Calculated properties

When La2Pt4ZnAl3 (space group P-4m2, No. 115) is calculated with DFT-r2SCAN, the interband imaginary permittivity ε″ at 3 eV is 8.3 and the interband imaginary permittivity ε″ at 5 eV is 7.2.
When NiZn8 (space group I4/mmm) is calculated with DFT-r2SCAN, the interband imaginary permittivity ε″ at 0.5 eV is 49, the interband imaginary permittivity ε″ at 0.75 eV is 49, the interband imaginary permittivity ε″ at 1 eV is 43, the interband imaginary permittivity ε″ at 1.25 eV is 44, the interband imaginary permittivity ε″ at 1.5 eV is 37 and the interband imaginary permittivity ε″ at 2 eV is 19.
When Y2Ni2SiC (space group Immm, No. 71) is calculated with DFT-r2SCAN, the interband imaginary permittivity ε″ at 0.5 eV is 32, the interband imaginary permittivity ε″ at 0.75 eV is 22, the interband imaginary permittivity ε″ at 1 eV is 22, the interband imaginary permittivity ε″ at 1.25 eV is 15, the interband imaginary permittivity ε″ at 1.5 eV is 10 and the interband imaginary permittivity ε″ at 2 eV is 11.
When Mg2Zn3Ga2 (space group C2/m, No. 12) is calculated with DFT-r2SCAN, the interband imaginary permittivity ε″ at 3 eV is 15 and the interband imaginary permittivity ε″ at 5 eV is 2.7.